DFT results

HSE06 gives monoclinic lithium tetrafluoroaurate [#12] a magnetic moment of 0.00 μB/atom.